According to DFT-PBEsol, magnesium bismuth oxide (MgBi2O6) (P4_2/mnm) has a heat of formation of -1.35 eV atom⁻¹.
At the DFT-PBEsol level, Cs2Cu2ZrTe4 (C222) shows a heat of formation of -0.73 eV atom⁻¹.
At the DFT-HSE06 level, bismuth tungsten oxide (Bi2WO6) (Aea2) (remark: doubtful) shows a mh* (harmonic average over directions) of 6.159 m0.
At the DFT-PBEsol level, tetragonal WO3 (P4/ncc) (uniaxial strain ∥ [001]: +0.75%) shows an optical transition energy (median) of 4.457 eV and a uniaxial tensile stress (negative in compression) of 1.425 GPa.